Simulation summary

## Nb3I7Cl [P3m1]
r2SCAN+rVV10 results
electron DOS effective mass: 8.2 m_0
300 K effective density of conduction-band states N$_C$: 5.8e+20 per cm³
ΔE to next CB (same spin): 0.16 eV
valence-band hole effective mass: 2.2 m_0
m*$_{DOS}$,h: 3.9 m_0
hole effective density of states (Nv) at 300 K: 2e+20 per cm³

## MgSnSi2O6 [C2/c]
r2SCAN results
electron DOS effective mass: 1.5 m_0
300 K effective density of conduction-band states N$_C$: 4.4e+19 per cm³
spacing of the two lowest CBs: 0.33 eV
valence-band hole effective mass: 6.8 m_0
m*$_{DOS}$,h: 9.1 m_0
hole effective density of states (Nv) at 300 K: 6.9e+20 per cm³

## tetragonal nickel chromium protactinium oxide (NiCr$_2$PaO$_8$) [I$\bar{4}$m2]
r2SCAN+U results
electron DOS effective mass: 4.0 m_0
300 K effective density of conduction-band states N$_C$: 2e+20 per cm³
ΔE to next CB (same spin): 0.63 eV
ΔE from CBM to opposite-spin CBM: 0.96 eV
valence-band hole effective mass: 1.7 m_0
m*$_{DOS}$,h: 2.3 m_0

## trigonal thallium calcium manganese chloride (Tl$_3$CaMn$_2$Cl$_9$) [P$\bar{3}$m1]
r2SCAN+U+rVV10 results
electron DOS effective mass: 0.99 m_0
300 K effective density of conduction-band states N$_C$: 2.5e+19 per cm³
ΔE to next CB (same spin): 0.30 eV
valence-band hole effective mass: 7.1 m_0
m*$_{DOS}$,h: 12 m_0
hole effective density of states (Nv) at 300 K: 1.1e+21 per cm³

## elpasolite K$_2$NaInF$_6$
r2SCAN results
electron DOS effective mass: 0.60 m_0
300 K effective density of conduction-band states N$_C$: 1.2e+19 per cm³
spacing of the two lowest CBs: 3.93 eV
valence-band hole effective mass: 11 m_0
m*$_{DOS}$,h: 36 m_0
hole effective density of states (Nv) at 300 K: 5.5e+21 per cm³

## monoclinic CaCd$_2$TeO$_6$ [P2$_1$/c]
r2SCAN results
electron DOS effective mass: 0.30 m_0
300 K effective density of conduction-band states N$_C$: 4.1e+18 per cm³
spacing of the two lowest CBs: 2.00 eV
valence-band hole effective mass: 8.0 m_0
m*$_{DOS}$,h: 17 m_0
hole effective density of states (Nv) at 300 K: 1.8e+21 per cm³

## Ba3NiNb2O9 [P-3m1]
r2SCAN+U results
electron DOS effective mass: 1.4 m_0
300 K effective density of conduction-band states N$_C$: 4.2e+19 per cm³
ΔE to next CB (same spin): 0.05 eV
valence-band hole effective mass: 1.3 m_0
m*$_{DOS}$,h: 4.4 m_0
hole effective density of states (Nv) at 300 K: 2.3e+20 per cm³

## rhombohedral Na$_3$MoO$_3$F$_3$ [R3]
r2SCAN results
electron DOS effective mass: 3.3 m_0
300 K effective density of conduction-band states N$_C$: 1.5e+20 per cm³
spacing of the two lowest CBs: 0.34 eV
valence-band hole effective mass: 14 m_0
m*$_{DOS}$,h: 24 m_0
hole effective density of states (Nv) at 300 K: 3e+21 per cm³

## orthorhombic strontium molybdenum oxide (Sr$_2$MoO$_4$) [Pbca]
r2SCAN+U results
electron DOS effective mass: 3.4 m_0
300 K effective density of conduction-band states N$_C$: 1.6e+20 per cm³
ΔE to next CB (same spin): 0.10 eV
valence-band hole effective mass: 1.7 m_0
m*$_{DOS}$,h: 3.9 m_0
hole effective density of states (Nv) at 300 K: 2e+20 per cm³

## tetragonal potassium neptunium fluoride (K$_3$NpF$_8$) [I4/mmm]
r2SCAN results
electron DOS effective mass: 16 m_0
300 K effective density of conduction-band states N$_C$: 1.6e+21 per cm³
ΔE to next CB (same spin): 0.35 eV
ΔE from CBM to opposite-spin CBM: 1.33 eV
m*$_{DOS}$,h: 27 m_0
hole effective density of states (Nv) at 300 K: 3.6e+21 per cm³

## orthorhombic potassium palladium sulfide (K$_2$PdS$_2$) [Immm]
r2SCAN results
electron DOS effective mass: 3.4 m_0
300 K effective density of conduction-band states N$_C$: 1.6e+20 per cm³
spacing of the two lowest CBs: 2.70 eV
valence-band hole effective mass: 1.8 m_0
m*$_{DOS}$,h: 7.6 m_0
hole effective density of states (Nv) at 300 K: 5.2e+20 per cm³

## triclinic C$_{28}$H$_8$F$_{10}$S$_4$ [P$\bar{1}$]
r2SCAN+rVV10 results
electron DOS effective mass: 2.1 m_0
300 K effective density of conduction-band states N$_C$: 7.7e+19 per cm³
spacing of the two lowest CBs: 0.50 eV
valence-band hole effective mass: 0.90 m_0
m*$_{DOS}$,h: 2.1 m_0
hole effective density of states (Nv) at 300 K: 7.8e+19 per cm³

## double perovskite Ca$_2$AlNbO$_6$
r2SCAN results
electron DOS effective mass: 2.1 m_0
300 K effective density of conduction-band states N$_C$: 7.8e+19 per cm³
spacing of the two lowest CBs: 0.02 eV
valence-band hole effective mass: 4.2 m_0
m*$_{DOS}$,h: 12 m_0
hole effective density of states (Nv) at 300 K: 1e+21 per cm³

## SrYO(BO3) [Pnma]
r2SCAN results
electron DOS effective mass: 0.57 m_0
300 K effective density of conduction-band states N$_C$: 1.1e+19 per cm³
spacing of the two lowest CBs: 0.22 eV
valence-band hole effective mass: 4.0 m_0
m*$_{DOS}$,h: 6.8 m_0
hole effective density of states (Nv) at 300 K: 4.4e+20 per cm³

## trigonal BaMn(SO$_4$)$_2$ [P321]
r2SCAN+U results
electron DOS effective mass: 1.2 m_0
300 K effective density of conduction-band states N$_C$: 3.4e+19 per cm³
ΔE to next CB (same spin): 0.28 eV
ΔE from CBM to opposite-spin CBM: 0.02 eV
valence-band hole effective mass: 13 m_0
m*$_{DOS}$,h: 17 m_0

## Cs2KTiF6 [Immm]
r2SCAN+U results
electron DOS effective mass: 9.6 m_0
300 K effective density of conduction-band states N$_C$: 7.5e+20 per cm³
ΔE to next CB (same spin): 0.00 eV
ΔE from CBM to opposite-spin CBM: 0.64 eV
m*$_{DOS}$,h: 14 m_0
hole effective density of states (Nv) at 300 K: 1.4e+21 per cm³